Simulation summary

SCAN run on Ni2AuIn in P4/mmm finished: formation energy = -0.13 eV per atom
TASK run on CdHgZnSe3 in Imm2 finished: hole mass (harmonic mean over directions) = 0.260 m_e
PBEsol run on Rb2InScS4 in P2/m, No. 10 finished: bulk modulus = 49 GPa
Stillinger-Weber (force field) run on Hg2Zn4S3Se3 in P3m1, No. 156 (remark: without LO-TO splitting) finished: highest zone-center phonon frequency = 448 cm⁻¹
LAK run on NbAlC in P4/nmm, No. 129 finished: density of states within about 0.2 eV of the Fermi level = 0.430 states/eV per atom
PET-MAD-S 1.6 (machine-learned potential) run on In2Ga4AlP7 in Imm2, No. 44, under uniaxial strain of +2% in the [100] direction finished: volume = 22.0 Å³ per atom
HSEsol run on Ta3As in Pm-3n, No. 223 (remark: doubtful) finished: lowest optical phonon at the zone centre (negative if imaginary) = 77.06 cm⁻¹
PBEsol run on Hf2Ti2O in P4/mmm, No. 123 (remark: without LO-TO splitting) finished: highest zone-center phonon frequency = 496 cm⁻¹